DFT results

[r2SCAN+rVV10] RuNb2O7 (C2221): volumetric mass density = 5.79 g/cm³, energy relative to the most stable decomposition products = 53 meV atom⁻¹, cohesive energy = 6.39 eV/atom